DFT results

PBE0-D3(BJ) run on the gas-phase reaction BMe2(acac) → BMe2 + acac, acac: acetylacetonato (remark: not checked against measurements) finished: bond dissociation enthalpy, ΔH_298 = 536.1 kJ mol⁻¹, reaction entropy at 298 K and 1 bar = 229 J/(mol K)
ωB97M-V//PBE0-D3(BJ) run on gas-phase reaction WCp(CO)2(NO) → WCp(CO)2 + NO (remark: not checked against measurements; unsure, as CCSD(T) disagrees; a ground state's spin is unsure) finished: bond dissociation enthalpy, ΔH_298 = 352.4 kJ mol⁻¹, G(products) − G(reactants) at 298 K and 1 bar = 296 kJ mol⁻¹, G(products) − G(reactants) at 500 K and 1 bar = 256 kJ mol⁻¹, G(products) − G(reactants) at 700 K and 1 bar = 218 kJ mol⁻¹
r²SCAN-D4//PBE0-D3(BJ) run on the gas-phase reaction Mn(hfac)2 → Mn(hfac) + hfac, hfac: hexafluoroacetylacetonato (remark: not checked against measurements) finished: bond dissociation enthalpy, ΔH_298 = 458.4 kJ mol⁻¹
CCSD(T)//PBE0-D3(BJ) run on gas-phase reaction ReO3(NEt2) → ReO3 + NEt2 (remark: not checked against measurements) finished: bond dissociation enthalpy, ΔH_298 = 356.5 kJ mol⁻¹
ωB97M(2)//PBE0-D3(BJ) run on gas-phase reaction ZrCp2(OEt)2 → ZrCp2(OEt) + OEt (remark: not checked against measurements) finished: bond dissociation enthalpy, ΔH_298 = 399.8 kJ mol⁻¹
ωB97M(2)//PBE0-D3(BJ) run on gas-phase reaction Zn(iPr)Cl → ZnCl + iPr (remark: the same calculation in ωB97M-V missed its lab check) finished: bond dissociation enthalpy, ΔH_298 = 276.5 kJ mol⁻¹
r²SCAN-D4//PBE0-D3(BJ) run on gas-phase reaction TaF4(OH) → TaF3(OH) + F finished: bond dissociation enthalpy, ΔH_298 = 587.3 kJ mol⁻¹
ωB97M(2)//PBE0-D3(BJ) run on gas-phase reaction SbHMe2 → SbMe2 + H finished: bond dissociation enthalpy, ΔH_298 = 279.9 kJ mol⁻¹
CCSD(T)//PBE0-D3(BJ) run on gas-phase reaction MoO3 → MoO2 + O (remark: not checked against measurements; a large T1 diagnostic) finished: bond dissociation enthalpy, ΔH_298 = 571.8 kJ mol⁻¹
PBE0-D3(BJ) run on gas-phase reaction GeH3(NH2) → GeH3 + NH2 (remark: not checked against measurements) finished: bond dissociation enthalpy, ΔH_298 = 339.1 kJ mol⁻¹, reaction entropy at 298 K and 1 bar = 149 J/(mol K)
ωB97M-V//PBE0-D3(BJ) run on gas-phase reaction Al(nPr)Cl2 → AlCl2 + nPr (remark: not checked against measurements) finished: bond dissociation enthalpy, ΔH_298 = 339.9 kJ mol⁻¹, G(products) − G(reactants) at 298 K and 1 bar = 287 kJ mol⁻¹, G(products) − G(reactants) at 500 K and 1 bar = 249 kJ mol⁻¹, G(products) − G(reactants) at 700 K and 1 bar = 211 kJ mol⁻¹
PBE0-D3(BJ) run on gas-phase reaction NHF2 → NF2 + H (remark: not checked against measurements) finished: bond dissociation enthalpy, ΔH_298 = 290.3 kJ mol⁻¹, reaction entropy at 298 K and 1 bar = 112 J/(mol K)